compound  space group  system  functional  remark  result
amorphous HfO2 with 6.7 OH groups/nm²  -  F atom (bonded to C) of intact adsorbed CF2, coverage 0.84 per nm²  HSE06 ΔSCF on r²SCAN+rVV10 geometries  not checked against measurements; one small patch, and a learned potential made the glass; partly dissociated, with a bond stretched by over 18%; at best metastable, as a reacted form is lower; a bond of the surface opens  F 1s XPS chemical shift referenced to the F atom bonded to C in the free CF2 molecule -4.77 eV
a-Ga-Zn-O (cation ratio Ga:Zn = 5:1)  -  Ga atom (bonded to 4 O; 3.51 Å from the defect) at an O vacancy (charge +2; the missing O was bonded to 2 Ga and 2 Zn; nearest metals Ga at 2.2 Å, Ga at 2.4 Å, Zn at 2.5 Å, Zn at 2.8 Å and Ga at 3.4 Å)  LAK on r²SCAN geometries  such values missed their lab check; a learned potential made the glass  NQCC C_Q for Ga-71 26.0 MHz
α-cristobalite SiO2(101) surface with 4.9 single silanol groups per nm²  -  O atom (in CrHO3; bonded to H and Cr; accepting an H bond from O, donating an H bond to O) of the adsorbed product of the step O-CrO2Cl* + H2O → O-CrO2(OH)* + HCl (earlier: CrO2Cl2 binds at O-H and loses Cl as HCl), coverage 0.61 per nm²  r²SCAN on r²SCAN+rVV10 geometries  the product may have lower forms  ground-state QTAIM charge of O -1.11 e
polar orthorhombic (Pca21) ZrO2 with Ge on 3.12% of the cation sites and Ti on 3.12% of the cation sites  -  stress-free, one quasi-random Zr30GeTiO64 cell, uniform polarization reversal with oxygen crossing the cation planes, through Pbcm  DFT-LDA  the same calculation in r2SCAN+rVV10 missed its lab check; real films switch at far lower fields  intrinsic coercive field from the maximum slope of the switching path, forward 14.9 MV/cm; E_c,int from the path's maximum slope, backward direction 14.8 MV/cm
the reaction C2H5* → C2H4* + H* on Al-terminated Ni2Al3(10-11)  -  -  harmonic transition-state theory on rev-vdW-DF2  this method missed its lab check on barriers  log10 of the forward rate constant in s⁻¹ at 200 °C 0.9; log10 of the forward rate constant in s⁻¹ at 300 °C 3.0; log10 of the forward rate constant in s⁻¹ at 400 °C 4.5; 300 °C reverse rate constant per site at unit coverages, log10(k/s⁻¹) 0.8
zincblende GaP  F-43m  substitutional Ir on the Ga site (IrGa), in its lowest form at each charge  hybrid DFT (HSE06)  the spin is unsure; not checked against measurements  relaxation volume in charge state 0 -5.4 Å^3; minimum dE_f/dε over defect orientations for biaxial tensile strain in the (001) plane, charge state 0 -47 meV/%; largest (most positive or least negative) strain derivative of the formation energy among defect orientations, (001) biaxial tension, q = 0 74 meV/%; rate of change of the formation energy with uniaxial-stress tensile strain along [110], q = 0, lowest value over orientations -91 meV/%; highest slope of formation energy vs. tensile strain among defect orientations, uniaxial stress along [110], charge 0 46 meV/%
gas-phase dissociative electron attachment e⁻ + Se(NEt2)(OH) → Se(NEt2)⁻ + OH  -  -  ωB97M-V//ωB97X-D3(BJ)  not checked against measurements  0 K thermochemical threshold energy 1.08 eV
reaction Cu(hfac)* → Cu(CF3C(O)CC(CF3)O)* + H* on Al/Cu-terminated η2-CuAl(001) (axes b < c < a)  -  hfac: hexafluoroacetylacetonate  rev-vdW-DF2  the barrier may be too low, as DFT didn't follow the whole path; a much lower path may exist  TS C···H distance (bond cleavage) 1.51 Å; magnitude of the TS imaginary frequency with the slab atoms held fixed 896 cm^-1; net adsorbate charge at the transition state from Bader analysis -2.25 e; ΔZPE‡ (forward) -0.18 eV
orthorhombic Si2 Ti1  Fddd  substitutional Ir on the Ti site (IrTi), rich limits set by the pure elements or spontaneous vacancies, ignoring other compounds  RPBE on r²SCAN geometries  not checked against measurements  solution energy of Ir under Ti-rich conditions, relative to bulk Ir 0.68 eV; solution energy of Ir under Si-rich conditions, relative to bulk Ir -0.87 eV
cubic C  Fd-3m  complex of a native C interstitial and Mg at a substitutional site (C_i–Mg_C), charge -2, C1 but nearly Cs symmetry, further mode above the host's phonon bands: the 4th highest of 5 calculated, largest on a C with 4 C as neighbours  DFT (r2SCAN)  the defect has a further local mode, which wasn't calculated  ν_harm 1420 cm^-1
diamond cubic Si  -  complex of Pt at a substitutional site and Ga at a substitutional site (PtSi–GaSi), in its lowest form at each charge  hybrid DFT (HSE06)  -  relaxation volume in charge state 0 2.4 Å^3; minimum dE_f/dε over defect orientations for biaxial tensile strain in the (001) plane, charge state 0 -59 meV/%; largest (most positive or least negative) strain derivative of the formation energy among defect orientations, (001) biaxial tension, q = 0 2 meV/%; rate of change of the formation energy with uniaxial-stress tensile strain along [110], q = 0, lowest value over orientations -79 meV/%; highest slope of formation energy vs. tensile strain among defect orientations, uniaxial stress along [110], charge 0 24 meV/%
a single Hf adatom at an A step (with a square microfacet) of Ru(0001)  -  -  transition-state theory on RPBE with PBEsol's prefactor  the same calculation in r2SCAN+rVV10 missed its lab check on barriers  step-edge diffusion hop rate per path along the lower side of the step at 25 °C 190 s⁻¹; step-edge diffusion hop rate per path along the lower side of the step at 100 °C 20000 s⁻¹; step-edge diffusion hop rate per path along the lower side of the step at 250 °C 4.1e+06 s⁻¹; step-edge diffusion hop rate per path along the lower side of the step at 400 °C 7.7e+07 s⁻¹
c-CeO2(110) (fluorite, Fm-3m, free-standing slab, 8 cation layers)  -  with 1 × (3 O replaced by 2 N) on each face per 42 Å² cell  HSE06 on r²SCAN+rVV10 geometries  not checked against measurements  surface energy per unit area (mean of both faces, relative to the crystal and free NH3 and H2O at 0 K) 3.0 J/m^2; energy relative to the bulk cubic (fluorite, Fm-3m) phase and free NH3 and H2O at 0 K 979.6 meV per cation; reaction energy ΔE of the bare slab with NH3, giving off H2O, per 3 O removed and 2 N incorporated (ΔE < 0 favourable) 4.799 eV; magnitude of the vacuum potential step across the slab 0.00 eV; ionisation energy change ΔIE from the bare film (bulk band-edge reference, two-face average) -0.74 eV
wurtzite-type Zn0.67Mg0.33O containing Ga at 8.33% of cation sites and charge-balancing cation vacancies at 4.17% of cation sites  -  stress-free, one quasi-random Zn26Mg16Ga4O48 cell  HSE06 on r²SCAN+rVV10 geometries  this method missed its lab check  computed electronic band gap (counting any defect levels) 2.8 eV
a-Ga-Zn-O (cation ratio Ga:Zn = 1:1)  -  Zn atom (bonded to 5 O; to 4 O without the defect; 2.72 Å from the defect) at interstitial H (charge -1; as a hydroxyl; nearest metals Zn at 2.4 Å, Ga at 2.5 Å, Ga at 2.6 Å, Zn at 2.7 Å and Ga at 3.0 Å)  HSE06 on r²SCAN geometries  such values missed their lab check; a learned potential made the glass; metals trap two of the electrons; includes a lasting rearrangement of the glass; the sign means little, as η is near 1  ⁶⁷Zn NMR quadrupolar coupling parameter C_Q -7.7 MHz
zinc-blende InSb  F-43m  Ag on In's site  r²SCAN+rVV10  -  Bader charge of the Ag atom in charge state 0 -0.12 e; Bader charge of the Ag atom in charge state -1 -0.12 e; Bader charge of the Ag atom in charge state -2 -0.13 e
vapor-phase exchange reaction [Ni(acac)2] + SiH2I2 → [Ni(acac)I] + SiH2IOC(CH3)(CHC(CH3)(O))  -  acac: acetylacetonate  transition-state theory with Eckart tunneling on ωB97M-V//ωB97X-D3(BJ)  not checked against measurements; a ground state's spin is unsure; overstated, as the saddle lies below the reactants  log10 of the high-pressure-limit rate constant (cm³ molecule⁻¹ s⁻¹) at 100 °C -18.0; log10 of the high-pressure-limit rate constant (cm³ molecule⁻¹ s⁻¹) at 200 °C -17.8; log10 of the high-pressure-limit rate constant (cm³ molecule⁻¹ s⁻¹) at 300 °C -17.6; log10 of the high-pressure-limit rate constant (cm³ molecule⁻¹ s⁻¹) at 400 °C -17.5
a-In-Ga-O (cation ratio In:Ga = 1:5)  -  Ga atom (bonded to 5 O at 1.84 to 2.10 Å), defect-free, quenched sample 6  r²SCAN with semicore states  such values missed their lab check; a learned potential made the glass  NQCC C_Q for Ga-71 -15.1 MHz
third transition structure along the Si–N scission pathway for the aqueous reaction of H3PO4 with silicon nitride modeled as a SiF3-N(SiH3)2 cluster  -  2 further explicit waters, etchant at 1 mol/L, associative path; at this point: 2 H transfers  B3LYP-D4/C-PCM  -  Si–N(leaving group) distance 1.795 Å; imaginary frequency magnitude 767 cm^-1
gas-phase formation of GeH3NHN(CH3)2 and H2 from GeH4 and (CH3)2NNH2 by protonolysis  -  -  PW6B95-D3(BJ)//ωB97X-D3(BJ)  -  molar reaction enthalpy Δ_rH at T = 298 K 10.4 kJ mol⁻¹
bcc Mo(001)/F/bcc Mo(001) junction with 6.7 F atoms per nm²  -  listed from the bottom up, close-packed rows parallel  r²SCAN + Landauer transport  this method missed its lab check on sharp joins of pure metals; an idealized interface; a lower electronic state may exist; it has moments that may be an artifact  Sharvin-corrected specific resistance 1.19 fΩ m²; mean probability of electron backscattering at the interface 59.6 %; area-normalized Landauer conductance 0.5019 ×10¹⁵ S/m²
N2H4* → NH2NH* + H* on Rh(211) precovered with 5.6 Cl/nm²  -  1.07 nm² cell  optB88-vdW//rev-vdW-DF2  not checked against measurements  surface reaction energy ΔE, each adsorbate in its own cell 0.31 eV
a single Mn adatom at a B step (with a triangular microfacet) of Ir(111)  -  -  transition-state theory on PBEsol with r²SCAN+rVV10's prefactor  the same calculation in r2SCAN+rVV10 missed its lab check on barriers  per-path rate constant for adatom hopping on the terrace at 25 °C 9.1e+08 s⁻¹; per-path rate constant for adatom hopping on the terrace at 100 °C 4.4e+09 s⁻¹; per-path rate constant for adatom hopping on the terrace at 250 °C 2.7e+10 s⁻¹; per-path rate constant for adatom hopping on the terrace at 400 °C 7.3e+10 s⁻¹
a free-standing (101) film of 8 cation layers cut from polar orthorhombic (Pca21) Hf0.5Zr0.5O2  -  polar axis c, Hf and Zr in alternate planes, with 1 NH3 taken up on each face per 37 Å² cell  r²SCAN+rVV10  the same calculation in HSE06 missed its lab check; it may have no barrier to the lower form; sensitive to the arrangement of H; only metastable; the k-mesh can miss a band edge  IP (bulk VBM, P⁺ surface) 5.54 eV; ionization energy from the bulk VBM at the negative polar surface 7.43 eV